Simulation summary

Formula	System	Functional	Remark	Result
parallel bilayer of CdI2-type ZnBr2 on SnSe2 with its upper layer shifted 7/12 of the cell's long diagonal from AbC CaB stacking	site labels read bottom to top with capitals for anions, layers strained to one common lattice, AbC AbC stacking at 1/3	r2SCAN+rVV10	not checked against measurements	E_rel (reference: AbC AbC stacking) 10.72 meV per unit cell; spacing of the atomic planes bounding the van der Waals gap 3.348 Å; electrostatic potential jump from the vacuum below to the vacuum above 80.0 mV
parallel bilayer of CdI2-type ZnBr2 with its upper layer shifted 5/12 of the cell's long diagonal from AbC CaB stacking	bottom-up stacking notation with anions in capitals, the AbC AbC registry lies at 1/3	r2SCAN+rVV10	not checked against measurements	E_rel (reference: AbC AbC stacking) 6.13 meV per unit cell; spacing of the atomic planes bounding the van der Waals gap 3.346 Å
parallel bilayer of CdI2-type ZnBr2 on PtSe2 with its upper layer shifted 5/12 of the cell's long diagonal from AbC CaB stacking	site labels read bottom to top with capitals for anions, layers strained to one common lattice, AbC AbC stacking at 1/3	r2SCAN+rVV10	not checked against measurements	E_rel (reference: AbC AbC stacking) 7.06 meV per unit cell; spacing of the atomic planes bounding the van der Waals gap 3.299 Å; electrostatic potential jump from the vacuum below to the vacuum above 186.0 mV
ZrSSe (S-Zr-Se from the bottom) on SnS₂ bilayer in AbC BcA stacking	sites labeled bottom to top, uppercase for anions and lowercase for cations, strained to the same lattice parameter	DFT (LDA)	not checked against measurements	E_rel (reference: AbC AbC stacking) 28.86 meV per unit cell; spacing of the atomic planes bounding the van der Waals gap 2.913 Å; electrostatic potential jump from the vacuum below to the vacuum above 49.6 mV; interlayer shear phonon frequency with the layers treated as rigid 12.5 cm^-1; rigid-layer breathing mode frequency 34.1 cm^-1
a bilayer of PtSSe (S-Pt-Se from the bottom) in AbC CaB stacking	sites lettered from the bottom, anions in capitals	DFT (LDA)	not checked against measurements	E_rel (reference: AbC AbC stacking) 175.56 meV per unit cell; spacing of the atomic planes bounding the van der Waals gap 3.590 Å; electrostatic potential jump from the vacuum below to the vacuum above 1234.2 mV
parallel CdI₂-type ZnCl₂-on-PtS₂ bilayer, AbC BcA stacked	sites labeled bottom to top, uppercase for anions and lowercase for cations, strained to the same lattice parameter	DFT (LDA)	not checked against measurements	E_rel (reference: AbC AbC stacking) -0.96 meV per unit cell; spacing of the atomic planes bounding the van der Waals gap 2.955 Å; electrostatic potential jump from the vacuum below to the vacuum above 165.3 mV; interlayer shear phonon frequency with the layers treated as rigid 17.5 cm^-1; rigid-layer breathing mode frequency 33.4 cm^-1